Calculated properties

Formula	Symmetry	Case	Functional	Result
Zn8In7BP8S8	R3m	-	B3LYP	ρ 4.18 g/cm3; ΔE vs. competing phases 113 meV atom⁻¹
Pb31BiSe32 (lead bismuth selenide)	Pm-3m	-	r2SCAN+rVV10	ρ 8.20 g/cm3; ΔE vs. competing phases 9 meV atom⁻¹; atomization energy per atom 3.53 eV/atom; Fermi-level density of states 0.11 per eV per atom
SmRhIn	P-62m	-	DFT-r2SCAN	ρ 9.35 g/cm3; ΔE vs. competing phases 6 meV atom⁻¹; Fermi-level density of states 0.65 per eV per atom
Sr-Pt-In compound SrPtIn4	Cmcm	-	DFT-r2SCAN	ρ 8.35 g/cm3; ΔE vs. competing phases -2 meV atom⁻¹; atomization energy per atom 3.46 eV/atom; Fermi-level density of states 0.32 per eV per atom
NiGe2 (nickel germanide)	Cmce	-	DFT-r2SCAN	ρ 7.62 g/cm3; ΔE vs. competing phases 89 meV atom⁻¹; atomization energy per atom 4.22 eV/atom; Fermi-level density of states 0.37 per eV per atom
Rh-Sn compound Rh2Sn3	P63/mmc	-	DFT-r2SCAN	ρ 9.14 g/cm3; ΔE vs. competing phases 44 meV atom⁻¹; atomization energy per atom 4.53 eV/atom; Fermi-level density of states 0.33 per eV per atom
Bi4ZrSi5O18	Pm	-	DFT-r2SCAN	ρ 5.67 g/cm3; ΔE vs. competing phases 67 meV atom⁻¹; atomization energy per atom 5.66 eV/atom
Na2Nb5O9 (sodium niobium oxide)	P4/mmm	NM calculation	r2SCAN+rVV10	ρ 5.39 g/cm3; atomization energy per atom 6.40 eV/atom; Fermi-level density of states 0.238 per eV per atom
Th2C	R-3m	-	DFT-r2SCAN	ρ 10.57 g/cm3; atomization energy per atom 6.76 eV/atom
Ba-Pt compound Ba2Pt	R-3m	-	DFT-r2SCAN	ρ 5.65 g/cm3; ΔE vs. competing phases -38 meV atom⁻¹; atomization energy per atom 3.97 eV/atom; Fermi-level density of states 0.46 per eV per atom
Pb2Ti3O8 (lead titanium oxide)	C2/m	-	r2SCAN+rVV10	ρ 6.43 g/cm3; ΔE vs. competing phases 39 meV atom⁻¹; atomization energy per atom 6.11 eV/atom
Mn2CoGe3 (manganese cobalt germanide)	Cmmm	-	DFT-r2SCAN	ρ 7.24 g/cm3; ΔE vs. competing phases 88 meV atom⁻¹; atomization energy per atom 3.88 eV/atom; Fermi-level density of states 0.37 per eV per atom
Y24Al7WO48 (yttrium aluminum tungsten oxide)	P1	-	DFT-r2SCAN	ρ 5.17 g/cm3; ΔE vs. competing phases 59 meV atom⁻¹; atomization energy per atom 7.01 eV/atom
L12 ZrIr3	Pm-3m	-	DFT-r2SCAN	ρ 17.92 g/cm3; ΔE vs. competing phases -129 meV atom⁻¹; atomization energy per atom 7.57 eV/atom; Fermi-level density of states 0.63 per eV per atom
Y7V8TcO32	I-4	-	DFT-r2SCAN	ρ 4.86 g/cm3; ΔE vs. competing phases 72 meV atom⁻¹; atomization energy per atom 6.48 eV/atom
Y4AlN3 (yttrium aluminum nitride)	P63/mmc	-	r2SCAN+rVV10	ρ 5.08 g/cm3; ΔE vs. competing phases 88 meV atom⁻¹; atomization energy per atom 6.01 eV/atom; Fermi-level density of states 0.25 per eV per atom
Na3HfNbSi3O12	Cc	-	r2SCAN+rVV10	ρ 3.97 g/cm3; ΔE vs. competing phases 34 meV atom⁻¹; atomization energy per atom 6.24 eV/atom
KZnSb (potassium zinc antimonide)	P63/mmc	-	r2SCAN+rVV10	ρ 4.12 g/cm3; ΔE vs. competing phases -99 meV atom⁻¹; atomization energy per atom 2.30 eV/atom
Ca4PdO6 (calcium palladium oxide)	R-3c	-	DFT-r2SCAN	ρ 4.33 g/cm3; ΔE vs. competing phases -2 meV atom⁻¹; atomization energy per atom 5.22 eV/atom
ZrTi2C3 (zirconium titanium carbide)	P-3m1	-	DFT-r2SCAN	ρ 5.55 g/cm3; ΔE vs. competing phases 61 meV atom⁻¹; atomization energy per atom 7.24 eV/atom; Fermi-level density of states 0.13 per eV per atom
Tl3NbTe4 (thallium niobium telluride)	I-43m	-	r2SCAN+rVV10	ρ 7.10 g/cm3; ΔE vs. competing phases 30 meV atom⁻¹; atomization energy per atom 3.34 eV/atom
Sn3Se (tin selenide)	Pmm2	-	r2SCAN+rVV10	ρ 6.61 g/cm3; ΔE vs. competing phases 75 meV atom⁻¹; atomization energy per atom 3.44 eV/atom; Fermi-level density of states 0.35 per eV per atom
La3Pd3Au2	P-62m	-	DFT-r2SCAN	ρ 9.94 g/cm3; ΔE vs. competing phases -23 meV atom⁻¹; atomization energy per atom 4.78 eV/atom; Fermi-level density of states 0.36 per eV per atom
K2TeO3	P-3	-	DFT-r2SCAN	ρ 3.50 g/cm3; ΔE vs. competing phases -104 meV atom⁻¹; atomization energy per atom 3.72 eV/atom
ordered HgSe0.8S0.2	P3m1	-	r2SCAN+rVV10	ρ 7.92 g/cm3; ΔE vs. competing phases 36 meV atom⁻¹; atomization energy per atom 1.97 eV/atom; Fermi-level density of states 0.01 per eV per atom
AlSiCN	P3m1	-	DFT-r2SCAN	ρ 3.24 g/cm3; ΔE vs. competing phases 38 meV atom⁻¹; atomization energy per atom 6.09 eV/atom
Mn13Ge2 (manganese germanide)	P-1	-	r2SCAN+rVV10	ρ 6.63 g/cm3; ΔE vs. competing phases 53 meV atom⁻¹; atomization energy per atom 3.59 eV/atom; Fermi-level density of states 0.70 per eV per atom
Mn2NbS6 (manganese niobium sulfide)	C2/m	-	r2SCAN+rVV10	ρ 3.88 g/cm3; ΔE vs. competing phases 76 meV atom⁻¹; atomization energy per atom 4.45 eV/atom; Fermi-level density of states 0.33 per eV per atom
Y-Ni-Zn compound Y3Ni6Zn5	Immm	-	r2SCANh	ρ 7.23 g/cm3; ΔE vs. competing phases 39 meV atom⁻¹
Li-La-Bi compound LiLaBi2	P4/nmm	-	r2SCAN+rVV10	ρ 8.29 g/cm3; ΔE vs. competing phases -20 meV atom⁻¹; atomization energy per atom 3.64 eV/atom; Fermi-level density of states 0.32 per eV per atom
LaIr4Ge6 (lanthanum iridium germanide)	I-42m	-	DFT-r2SCAN	ρ 11.15 g/cm3; ΔE vs. competing phases 32 meV atom⁻¹; atomization energy per atom 5.60 eV/atom; Fermi-level density of states 0.20 per eV per atom
Rb3Ge4 (rubidium germanide)	Immm	-	DFT-r2SCAN	ρ 3.89 g/cm3; ΔE vs. competing phases 57 meV atom⁻¹; atomization energy per atom 2.72 eV/atom; Fermi-level density of states 0.37 per eV per atom